Calculated properties

1. Ir(CO)3* + AlH3Cl* → IrH(CO)3* + AlH2Cl* on Ir(111): harmonic transition-state theory on rev-vdW-DF2 (remark: this method missed its lab check on barriers; a bond is so stretched that an adsorbate may be little more than its pieces; an earlier saddle may be higher) log10 of the forward rate constant in s⁻¹ (200 °C, per site at unit coverages) 9.7, log10 of the forward rate constant in s⁻¹ (300 °C, per site at unit coverages) 10.3, log10 of the forward rate constant in s⁻¹ (400 °C, per site at unit coverages) 10.7, log10 of the backward rate constant in s⁻¹ (300 °C, per site at unit coverages) 11.9
2. cobalt disilicide in Fm-3m, No. 225, isolated 1.23 nm thick (111) slab, 12 atomic planes, both surfaces ending in Si 0.77 Å above the adjacent Co plane as cut, ordered F overlayer adsorbed on the upper surface at 8.2 atoms nm⁻², current in the [10-1] direction at 300 K, from atomic-sphere projections: r²SCAN share of the ballistic conductance (layer 12 from the top, Si) 4.6 %
3. electron-induced dipolar dissociation of gaseous GeF2Cl2 into F⁻ and GeFCl2⁺: CCSD(T)//ωB97X-D3(BJ) (remark: not checked against measurements) thermochemical threshold energy at 0 K 10.78 eV
4. Mg/W co-substituted wurtzite GaN with cation-site fractions of 25% Mg and 8.33% W, fully relaxed, single Ga32Mg12W4N48 SQS: r2SCAN+rVV10 mean Bader charge of Ga 1.65 e, mean Bader charge of W 2.47 e, mean Bader charge of Mg 1.70 e, mean Bader charge of N -1.73 e